crystal & system & functional & nearest-neighbour C_ads–Ir_surf distance [angstrom] & nearest-neighbour O_ads–Ir_surf distance [angstrom] & length of the longest C-C bond within the adsorbed species [angstrom] & C-O bond length of the adsorbed species [angstrom] \\
\hline
Hacac/Ir(211) & Hacac: acetylacetone (enol) & rev-vdW-DF2 & 2.17 & 2.08 & 1.50 & 1.35 \\